DFT results

the second intermediate in the aqueous cleavage of the Si-H bond of Si-H on the dimer of a nine-atom cage cut from Si(100) and capped with H (a cluster model of silicon) by OH⁻ (3 further explicit waters, etchant at 1 mol/L, associative path; at this point: with the bond broken and a new group on the center) was studied in ωB97M-V/SMD//B3LYP-D4, where its partial charge on the central Si from IAO population analysis equals 0.56 e, its IAO charge on the leaving H equals -0.49 e and its Si-O WBO (newly formed bond) equals 0.80.
Within ωB97M-V/SMD//B3LYP-D4, the third intermediate in the aqueous cleavage of the Si-Ge bond of SiH3-GeH3 (a cluster model of SiGe) by F⁻ (3 further explicit waters, etchant at 1 mol/L, associative path; at this point: with the bond broken and a new group on the center) is found to have a partial charge on the central Si from IAO population analysis of 1.06 e and an IAO charge on the leaving Ge of -0.39 e.
Within ωB97M-V/SMD//B3LYP-D4, the second intermediate in the aqueous cleavage of the Si-C bond of Si(OH)3-C(SiH3)3 (a cluster model of SiC or SiCO) by HF (3 further explicit waters, etchant at 1 mol/L, associative path; at this point: with the bond broken and a new group on the center) is found to have a partial charge on the central Si from IAO population analysis of 2.01 e, an IAO charge on the leaving C of -1.51 e and a Si-F WBO (newly formed bond) of 0.62.
Within ωB97M-V/SMD//B3LYP-D4, the second transition state in the aqueous cleavage of the Si-Ge bond of Si(GeH3)3-GeH3 (a cluster model of SiGe) by water (3 further explicit waters, in pure water, direct path with no adduct; at this point: 2 H transfers) is found to have a partial charge on the central Si from IAO population analysis of 0.62 e and an IAO charge on the leaving Ge of -0.11 e.
the third transition state in the aqueous cleavage of the Si-Si bond of Si(SiH3)F2-SiH3 (a cluster model of silicon) by water (3 further explicit waters, in pure water, associative path; at this point: 3 H transfers) was studied in ωB97M-V/SMD//B3LYP-D4, where its partial charge on the central Si from IAO population analysis equals 1.62 e and its IAO charge on the leaving Si equals -0.13 e.
the fifth transition state in the aqueous cleavage of the Si-Sn bond of SiF3-SnH3 (a cluster model of SiGeSn) by OH⁻ (3 further explicit waters, etchant at 1 mol/L, associative path; at this point: H transfer) was studied in ωB97M-V/SMD//B3LYP-D4, where its partial charge on the central Si from IAO population analysis equals 2.00 e and its IAO charge on the leaving Sn equals 0.10 e.
Within ωB97M-V/SMD//B3LYP-D4, the fourth transition state in the aqueous cleavage of the Si-Si bond of SiHF2-SiH3 (a cluster model of silicon) by HF2⁻ (3 further explicit waters, etchant at 1 mol/L, associative path; at this point: 2 H transfers) is found to have a partial charge on the central Si from IAO population analysis of 1.80 e and an IAO charge on the leaving Si of -0.23 e.
Within ωB97M-V/SMD//B3LYP-D4, the second intermediate in the aqueous cleavage of the Si-C bond of Si(OH)3-CH2SiH3 (a cluster model of SiC or SiCO) by H3PO4 (3 further explicit waters, etchant at 1 mol/L, dissociative path; at this point: with the bond broken and nothing in its place) is found to have a partial charge on the central Si from IAO population analysis of 1.87 e and an IAO charge on the leaving C of -0.89 e.
the fourth transition state in the aqueous cleavage of the Si-C bond of Si(OH)3-CH2SiH3 (a cluster model of SiC or SiCO) by H3PO4 (3 further explicit waters, etchant at 1 mol/L, dissociative path; at this point: Si-O forms) was studied in ωB97M-V/SMD//B3LYP-D4, where its partial charge on the central Si from IAO population analysis equals 1.88 e, its IAO charge on the leaving C equals -0.88 e and its Wiberg bond index (WBI) for the incipient Si–O bond equals 0.16.
the third transition state in the aqueous cleavage of the Si-H bond of Si(BH3⁻)(SiH3)(OH)-H (a cluster model of silicon with boron) by OH⁻ (3 further explicit waters, etchant at 1 mol/L, associative path; at this point: H transfer) was studied in ωB97M-V/SMD//B3LYP-D4 (remark: continuum solvation is poor at so high a charge), where its partial charge on the central Si from IAO population analysis equals 1.16 e and its IAO charge on the leaving H equals -0.48 e.
the third transition state in the aqueous cleavage of the Si-As bond of Si(OH)3-AsH2 (a cluster model of arsenic-doped silicon) by water (3 further explicit waters, in pure water, associative path; at this point: 2 H transfers) was studied in ωB97M-V/SMD//B3LYP-D4, where its partial charge on the central Si from IAO population analysis equals 1.96 e and its IAO charge on the leaving As equals -0.64 e.
Within ωB97M-V/SMD//B3LYP-D4, the second intermediate in the aqueous cleavage of the Si-Si bond of SiH2-SiH2 in the ring SiH2(SiH2)3 (a cluster model of amorphous silicon) by HF2⁻ (3 further explicit waters, etchant at 1 mol/L, associative path; at this point: with the bond broken and a new group on the center) is found to have a partial charge on the central Si from IAO population analysis of 0.89 e, an IAO charge on the leaving Si of -0.34 e and a Si-F WBO (newly formed bond) of 0.59.
the second intermediate in the aqueous cleavage of the Si-Si bond of Si(SiH3)(OH)F-SiH3 (a cluster model of silicon) by HF (3 further explicit waters, etchant at 1 mol/L, associative path; at this point: with the bond broken and a new group on the center) was studied in ωB97M-V/SMD//B3LYP-D4, where its partial charge on the central Si from IAO population analysis equals 1.62 e and its IAO charge on the leaving Si equals -0.22 e.
Within ωB97M-V/SMD//B3LYP-D4, the second intermediate in the aqueous cleavage of the Si-Si bond of Si(OH)3-SiH2OH (a cluster model of silicon) by HF (3 further explicit waters, etchant at 1 mol/L, associative path; at this point: with the bond broken and a new group on the center) is found to have a partial charge on the central Si from IAO population analysis of 1.99 e, an IAO charge on the leaving Si of 0.19 e and a Si-F WBO (newly formed bond) of 0.62.
Within ωB97M-V/SMD//B3LYP-D4, the third intermediate in the aqueous cleavage of the Si-Si bond of SiH(OSiH3)2-SiH3 (a cluster model of silicon's native oxide) by F⁻ (3 further explicit waters, etchant at 1 mol/L, associative path; at this point: with the bond broken and a new group on the center) is found to have a partial charge on the central Si from IAO population analysis of 1.68 e, an IAO charge on the leaving Si of -0.29 e and a Si-F WBO (newly formed bond) of 0.53.
Within ωB97M-V/SMD//B3LYP-D4, the third transition state in the aqueous cleavage of the Si-Ge bond of Si(GeH3)F2-GeH3 (a cluster model of SiGe) by water (3 further explicit waters, in pure water, associative path; at this point: 2 H transfers) is found to have a partial charge on the central Si from IAO population analysis of 1.64 e and an IAO charge on the leaving Ge of -0.18 e.